Task: estimate the r²SCAN result for Y2ScAs2 (space group P4/mbm).
Answer: cell parameter a 7.551 angstrom and unit-cell parameter c 3.988 angstrom

Task: estimate the HSE result for S(O) (5-fold site) in 6H-Ba₄O₉Ta₂ (space group No. 176) (on 1 of 18 sublattice sites).
Answer: cell parameter a 6.220 angstrom, unit-cell parameter c 16.11 angstrom, doped-site bond distance d_avg, averaged over the 2 nearest neighbours 2.657 angstrom and atomic volume change ΔΩ/Ω_0 2.022 %

Task: estimate the r²SCAN result for Ag₄Ga₃MgSr₂ (space group No. 115).
Answer: cell parameter a 4.484 angstrom and unit-cell parameter c 11.15 angstrom

Task: estimate the r²SCAN result for Hf₂Pt₉Sb (space group No. 123).
Answer: cell parameter a 4.015 angstrom and unit-cell parameter c 12.13 angstrom

Task: estimate the HSE result for Ge₃SSe₃Sn (space group No. 38).
Answer: cell parameter a 4.026 angstrom, cell length b 8.059 angstrom, unit-cell parameter c 11.48 angstrom, ρ 5.398 g/cm³, mean NN distance 2.587 angstrom and avg. distance from S to its 6 NNs 2.836 angstrom

Task: estimate the r2SCAN+D3(BJ) result for Cl(S) (site 3 of 3) in ordered WS₁.₅Se₀.₅ (space group No. 44) (on 1 of 12 sublattice sites).
Answer: cell parameter a 3.189 angstrom, cell length b 25.36 angstrom, unit-cell parameter c 5.527 angstrom, doped-site bond distance d_avg, averaged over the 3 nearest neighbours 2.511 angstrom and atomic volume change ΔΩ/Ω_0 0.016 %

Task: estimate the r²SCAN result for AlAsGaP (space group No. 25).
Answer: cell parameter a 3.937 angstrom, cell length b 3.937 angstrom and unit-cell parameter c 5.562 angstrom

Q: What does r²SCAN give for Al₄Ir₃Pt (space group No. 47) (remark: doubtful: the k-mesh, or the interpolation on it, may be too coarse)?
A: The cell parameter a is 3.269 angstrom, the cell length b is 4.093 angstrom and the unit-cell parameter c is 8.189 angstrom.

Task: estimate the GGA-PBEsol result for Cr₂HfN₅Zr₂ (space group No. 12).
Answer: cell parameter a 9.739 angstrom, cell length b 4.450 angstrom, unit-cell parameter c 6.861 angstrom, ρ 8.390 g/cm³, mean NN distance 2.121 angstrom and interaxial angle β in the conventional cell 134.6 °

Task: estimate the r²SCAN result for Ca₄N₂Pd (space group No. 63).
Answer: cell parameter a 3.668 angstrom, cell length b 12.09 angstrom and unit-cell parameter c 12.32 angstrom

Task: estimate the r²SCAN result for Ga(Pt) (11-fold site) in GePt₂ (space group No. 157) (on 1 of 18 sublattice sites).
Answer: cell parameter a 6.825 angstrom, unit-cell parameter c 3.463 angstrom, doped-site bond distance d_avg, averaged over the 11 nearest neighbours 2.785 angstrom and atomic volume change ΔΩ/Ω_0 0.638 %

Task: estimate the GGA-PBEsol result for Ni₇Zn (space group No. 225).
Answer: cell parameter a 6.975 angstrom

Q: What does r²SCAN give for Al₂BInP₄ (space group No. 6)?
A: The cell parameter a is 6.591 angstrom, the cell length b is 3.767 angstrom and the unit-cell parameter c is 6.657 angstrom.

Task: estimate the r²SCAN result for Te(Cd) in chalcopyrite cadmium silicon arsenide (on 1 of 8 sublattice sites).
Answer: cell parameter a 5.964 angstrom, unit-cell parameter c 10.92 angstrom, doped-site bond distance d_avg, averaged over the 4 nearest neighbours 2.929 angstrom and atomic volume change ΔΩ/Ω_0 1.294 %

Q: What does r²SCAN give for TaW₂ (space group No. 139)?
A: The cell parameter a is 3.198 angstrom and the unit-cell parameter c is 9.658 angstrom.

Q: What does r²SCAN give for Al(Sn) (6-fold site) in RuSn₃Sr (space group No. 107) (on 1 of 15 sublattice sites)?
A: The cell parameter a is 4.789 angstrom, the unit-cell parameter c is 11.19 angstrom, the doped-site bond distance d_avg, averaged over the 2 nearest neighbours is 2.396 angstrom and the atomic volume change ΔΩ/Ω_0 is -0.885 %.

Task: estimate the r²SCAN result for In₅Rh₂Zn (space group No. 84).
Answer: cell parameter a 6.903 angstrom and unit-cell parameter c 7.203 angstrom

Q: What does r²SCAN give for Sc4Zn3Al (space group R-3m)?
A: The cell parameter a is 4.728 angstrom, the unit-cell parameter c is 23.18 angstrom, the ρ is 4.473 g/cm³, the mean NN distance is 2.867 angstrom and the closest atom–atom distance is 2.845 angstrom.

Q: What does r²SCAN give for Ag₂Au₄Cd₃ (space group No. 12)?
A: The cell parameter a is 9.584 angstrom, the cell length b is 3.020 angstrom, the unit-cell parameter c is 11.90 angstrom, the ρ is 13.25 g/cm³, the mean NN distance is 2.836 angstrom and the interaxial angle β in the conventional cell is 102.8 °.

Task: estimate the r²SCAN result for Mo(Si) in Hf₃Si₂ (space group No. 127) (on 1 of 12 sublattice sites).
Answer: cell parameter a 7.049 angstrom, unit-cell parameter c 3.657 angstrom, doped-site bond distance d_avg, averaged over the 9 nearest neighbours 2.772 angstrom and atomic volume change ΔΩ/Ω_0 1.300 %

Q: What does r²SCAN give for Zr(Li) in trigonal lithium niobate (on 1 of 8 sublattice sites)?
A: The cell parameter a is 5.205 angstrom, the unit-cell parameter c is 13.96 angstrom, the doped-site bond distance d_avg, averaged over the 6 nearest neighbours is 2.122 angstrom and the atomic volume change ΔΩ/Ω_0 is 3.205 %.

Q: What does r2SCAN+rVV10 give for Li(Se) (site 1 of 2) in γ-indium monoselenide (space group No. 160) (on 1 of 14 sublattice sites)?
A: The cell parameter a is 3.973 angstrom, the unit-cell parameter c is 25.30 angstrom, the doped-site bond distance d_avg, averaged over the 3 nearest neighbours is 2.716 angstrom and the atomic volume change ΔΩ/Ω_0 is -2.419 %.

Q: What does GGA-PBEsol give for a (100) slab of HfSi₂Ta₂Zr (thickness ≈ 8 Å)?
A: The cell parameter a is 3.807 angstrom, the cell length b is 14.55 angstrom, the mean NN distance is 2.690 angstrom and the thickness t measured between outermost atomic centres is 6.039 angstrom.

Task: estimate the HSE result for Sb(Be) in orthorhombic beryllium silicon nitride (space group No. 33) (on 1 of 8 sublattice sites).
Answer: cell parameter a 5.073 angstrom, cell length b 5.836 angstrom, unit-cell parameter c 4.801 angstrom, doped-site bond distance d_avg, averaged over the 4 nearest neighbours 2.238 angstrom and atomic volume change ΔΩ/Ω_0 7.272 %